Simulation summary

We ran HSE06 on the indium–sulfur complex (InGe–SGe) in diamond-cubic germanium (at the measured lattice, charge 0, spin 1/2, about C3v symmetry, nucleus: Ge with 4 Ge at 2.45 to 2.46 Å, 9.8 Å from the atom with the most spin, mean of 3 alike) (remark: the cell is far too small for this state; sensitive to the k-mesh; rough, as it's sensitive to the k-mesh; the isotropic part lacks core polarization) and found that its ⁷³Ge A-tensor principal component with the smallest absolute value is -6.12 MHz, its ⁷³Ge A-tensor principal component (second largest in magnitude) is -6.13 MHz and its largest-magnitude principal value of the ⁷³Ge hyperfine tensor is -6.38 MHz.